DFT results

With LAK ΔSCF on r²SCAN geometries, we obtain for an O atom (of a hydroxyl; neighbours Ga at 1.94 Å (which has 4 O), Zn at 2.08 Å (4 O), In at 2.46 Å (5 O); H at 0.979 Å; 0.98 Å from the defect) at interstitial H (charge -1; as a hydroxyl; nearest metals Ga at 2.4 Å, In at 2.4 Å, Zn at 2.4 Å, In at 2.7 Å and Ga at 3.4 Å) in amorphous InGaZnO4 (cooled at 3 K/ps) (remark: a learned potential made the glass; metals trap two of the electrons, and in HSE06 such forms are almost never as stable as charge +1; includes a lasting rearrangement of the glass; without the cell's charged background, about 0.2 eV higher per unit of positive charge) an O 1s chemical shift in binding energy, referenced to the average of all O sites in the defect-free film of 2.28 eV. With r2SCAN, we obtain for the N_O-Zr_Si complex in alpha-quartz SiO₂ (charge +2, C1 symmetry) a d(N–O) at the defect of 1.328 angstrom and a total magnetic moment (spin contribution) of 1 μB.